Computed values

We ran scalar-relativistic PBE0 on an isolated pair of neutral Al and Ni atoms (lowest electronic state found, head-on collision, by centre-of-mass energy) (remark: not checked against measurements) and found that its closest-approach distance at 1000 eV is 0.4466 Å and its closest-approach distance at 3000 eV is 0.2958 Å. We ran scalar-relativistic ωB97M-V on an isolated pair of neutral Rh and Pt atoms (lowest electronic state found, head-on collision, by centre-of-mass energy) (remark: not checked against measurements) and found that its closest-approach distance at 300 eV is 0.966 Å, its closest-approach distance at 1000 eV is 0.737 Å and its closest-approach distance at 3000 eV is 0.541 Å.